Calculated properties

| formula | symmetry | method | total magnetic moment per atom [Bohr magnetons per atom] |
|---|---|---|---|
| Sc$_6$Sb$_5$Se | C2/m, monoclinic | r2SCAN+rVV10 | 0.00 |